First-principles data

Crystal & Space group & Method & Result \\
\hline
TiPtSi$_2$ & Pmn2$_1$, #31 & DFT-PBE & density of electronic states g(E) within roughly 0.2 eV on either side of the Fermi level 0.441 states/eV per atom \\
ZnScGaO$_4$ & Imma, #74 & r2SCAN+D3(BJ) & mean atomic volume 11.0 Å^3/atom \\